Simulation summary

crystal & symmetry & system & expt. & theory & remark & result \\
\hline
Ag & Fm-3m & (775) surface, unreconstructed, vicinal to (111) & Ag (Fm-3m): work function = 4.5 eV (approximate value) & RPBE on rescaled PBEsol geometries & not checked against measurements & E$_{vac}$ − E$_F$ 4.1 eV \\
crystalline InAs (F-43m) containing 6.25 Ge_As impurities per hundred As sites (1.1×10²¹ cm⁻³) & - & regular array of uncharged dopant atoms, r2SCAN+rVV10-optimized cell of the undoped host, spin-orbit effects omitted & - & LAK on r²SCAN geometries & not checked against measurements & number of free holes per dopant atom 1 \\
Si (elemental silicon) & - & C–Ni complex ($\mathrm{C_{Si}}$–$\mathrm{Ni_{i}}$), charge 0, Cs symmetry, local vibrational mode: the highest of 3 found about its light atoms & - & DFT-r2SCAN & further local modes may be missing & proportion of the vibrational mode's kinetic energy localised on the carbon of the defect 0.81; fraction of the mode's kinetic energy on a Si atom 2.00 Å from the defect's C atom (larger fraction of 2 such atoms) 0.08; lower of the kinetic energy distribution (KED) fractions for the 2 silicon atoms 2.00 Å from the defect's carbon 0.05; vibration angle of the defect's C atom from a ⟨110⟩ direction 12 degrees \\
trigonal yttrium oxide fluoride & - & Y-site Mg ($\mathrm{Mg_{Y}}$), Δμ$_i$ = 0 for all elements, relative to the elemental phases & - & DFT-HSE06 & a hybrid suits this metal reservoir poorly; not checked against measurements & formation energy with the Fermi level at midgap 4.05 eV; preferred defect charge q with the electron chemical potential at mid-gap -1 e; defect formation energy at the valence band maximum (q = +2) 3.04 eV; defect formation energy at the valence band maximum (q = +1) 3.94 eV; defect formation energy at the valence band maximum (q = -1) 7.37 eV \\
bare Mo(110) & - & MoCl5 adsorbed on a full inhibitor layer of diethyl disulfide (bound by Et2S2 → 2 C2H5S*; 2.6 per nm²), 1.54 nm² cell & - & r²SCAN+rVV10 & not checked against measurements; the adsorbed precursor is ionized, so this holds only at about one per cell & molecular ΔE$_{ads}$ (negative for binding) -2.47 eV \\
a regular Si-Si bond near the interface of SiO2 on Si(001) & - & 0.2 Å into the amorphous SiO2 from interface 2, total charge +1, reaction: Si-H-Si → Si-Si + H on a nearby anion & - & DFT-HSE06 & one path at one site in one model; the products have a lower arrangement; not checked against measurements & reverse energy barrier 1.26 eV; ΔE$_{rxn}$ 0.35 eV \\
hydrogen transfer from adsorbed CH$_2$N to the N-terminated ε-TaN(10-11) surface to form adsorbed HCN & - & - & - & harmonic transition-state theory on optB88-vdW//rev-vdW-DF2 & the same calculation in rev-vdW-DF2 missed its lab check on barriers & log10 k$_{fwd}$ (s⁻¹) at 200 °C 8.2; log10 k$_{fwd}$ (s⁻¹) at 300 °C 9.1; log10 k$_{fwd}$ (s⁻¹) at 400 °C 9.8; common logarithm of the rate constant of the back reaction in s⁻¹ per site, at 300 °C and unit coverages 1.9 \\
a-HfO$_2$ with a surface OH coverage of 6.7 per nm² & - & reaction O-H* + Ru(EtCp)2 → O-Ru(EtCp)* + EtCpH (Ru(EtCp)2 = bis(ethylcyclopentadienyl)ruthenium) at a full inhibitor layer of (dimethylamino)trimethylsilane (bound by SiMe3(NMe2) + H* → SiC3H9* + C2H7N; 2.5 per nm²), less one molecule per cell,, A = 1.19 nm² per cell & - & optB88-vdW//r²SCAN+rVV10 & not checked against measurements; from a constrained structure, not a true saddle; one patch of a glass that a learned potential made & saddle-point energy relative to the isolated reactants 1.03 eV; activation energy from the adsorbed state 2.35 eV; TS energy on the inhibited surface relative to that on the uninhibited surface, each at its best site 0.63 eV \\
Ag–S bond in gas-phase AgS & - & - & - & ωB97M-V//ωB97X-D3(BJ) & not checked against measurements & bond dissociation energy at 0 K 2.41 eV \\
free-standing Hf$_{0.5}$Zr$_{0.5}$O$_2$ slab (parent phase: antipolar orthorhombic Pbca, orientation: (010), cation layers: 6) & - & bare slab biaxially strained by +1.5%, Hf and Zr on alternating cation planes, indices based on a 10.0 × 5.2 × 5.1 Å unit cell & - & one-shot HSE06 on r²SCAN+rVV10 orbitals and geometries & not checked against measurements; the k-mesh can miss a band edge & ionization energy of the surface with the higher vacuum level 8.91 eV; depth of the valence band maximum below the lower of the two surface vacuum levels 8.86 eV; electron affinity (E$_{vac}$ − E$_C$), higher-E$_{vac}$ face 4.07 eV; electron affinity of the surface with the lower vacuum level 4.03 eV; computed E$_g$ (counting any surface states) 4.8 eV \\
H⁻ formation from gas-phase SnH$_3$F⁻ by neutral loss of SnH$_2$F & - & - & - & ωB97M-V//ωB97X-D3(BJ) & not checked against measurements & energy change on dissociation at 0 K 2.60 eV \\
Si-O bond breaking by HF(aq) in SiO$_2$ modeled as a Si(OH)F$_2$-OSiH$_3$ cluster & - & associative pathway, 3 additional explicit waters, etchant concentration 1 mol/L & - & LC-ωPBE-D3(BJ)/SMD//B3LYP-D4 & this method missed its lab check & Gibbs free energy of the reactant complex relative to the separated reactants at 25 °C 18.5 kJ/mol; Gibbs free energy of the first transition state (Si-F bond formation and 2 H transfers) relative to the separated reactants at 25 °C 38.4 kJ/mol; Gibbs free energy of the first intermediate (adduct) relative to the separated reactants at 25 °C 10.8 kJ/mol; free energy of intermediate 2 (an adduct) with respect to the isolated reactants at 25 °C 30.8 kJ/mol; ΔG(TS3, Si–O cleavage) vs. separated reactants at 25 °C 36.8 kJ/mol; ΔG of the product complex vs. separated reactants (25 °C) 22.7 kJ/mol \\
GaN (gallium(III) nitride) & - & Mg in an interstitial position ($\mathrm{Mg_{i}}$), charge state +2 & - & PBEsol (partly with r²SCAN force constants) + T-matrix & not checked against measurements; the defect's scattering is probably a little low; a weak resonance can come from the cell's size & ν$_{res}$ for phonon scattering 7.5 THz \\
Ni$_2$Si (dinickel silicide) & Pnma, #62 & chemical (antisite) disorder, long-range atomic order 0.91, ordered limit 1, random limit 0 & - & DFT-PBEsol & - & atomic RMSD from ideal lattice sites 0.12 Å; largest principal strain against the perfect crystal at equal volume (in any cell, uncertain by up to 2 points) 1.2 % \\
surface decomposition of TaF$_5$* to TaF$_4$* + F* on the Si termination of TaSi$_2$(10-12) & - & - & - & harmonic transition-state theory on RPBE//rev-vdW-DF2 & the barrier may be too low, as DFT didn't follow the whole path & log10 k$_{fwd}$ (s⁻¹) at 200 °C 5.0; log10 k$_{fwd}$ (s⁻¹) at 300 °C 6.2; log10 k$_{fwd}$ (s⁻¹) at 400 °C 7.1; common logarithm of the rate constant of the back reaction in s⁻¹ per site, at 300 °C and unit coverages 3.8; log10 of the reaction probability per incident gas molecule at 300 °C -10.9 \\
gaseous RuCl3Br⁻ & - & quartet, anion of: bromotrichlororuthenium & - & PBE0-D3(BJ)//ωB97X-D3(BJ) & - & quartet-to-sextet electronic energy change 0.13 eV; ΔE$_{elec}$ (doublet − quartet) 0.48 eV \\